Simulation summary

| formula | symmetry | functional | remark | total magnetic moment per atom [μB/atom] |
|---|---|---|---|---|
| GaBi | P-3m1 | r²SCAN+rVV10 | - | 0.00 |
| TiV3Ni12 | P4/mmm | r2SCAN | - | 0.00 |
| K4Cu3NiS5 | Pm | r2SCAN | the magnetic order is undecided | 0.08 |
| MnAl2O5 | Cmcm | r2SCAN | - | 0.00 |
| tetragonal thallium monosulfide | I4/mcm | r²SCAN+rVV10 | - | 0.00 |
| GdCu2O4 | C2/c | r²SCAN+U | - | 0.00 |
| SnV2Br6 | P321 | r²SCAN+rVV10 | - | 0.00 |
| HgPt17S36 | P-3m1 | HSE06+D3 | the magnetic order is undecided | 0.03 |
| σ-nickel pyrophosphate | P21/c | r²SCAN+U | - | 0.00 |
| Sn2GeS3 | Pnma | HSEsol | - | 0.00 |
| Li4Fe3Cr3V2O16 | P-1 | r²SCAN+U | - | 0.00 |
| LuW2Mo | P4/nmm | r2SCAN | - | 0.00 |
| NbNi | R-3m | r2SCAN | the magnetic order is undecided | 0.13 |
| TiCuSi | P4/nmm | r2SCAN | - | 0.00 |
| Nb(S2)(P2S6) | Cmce | r²SCAN+rVV10 | - | 0.00 |
| CuZnBeGaS4 | P2221 | r²SCAN+rVV10 | - | 0.00 |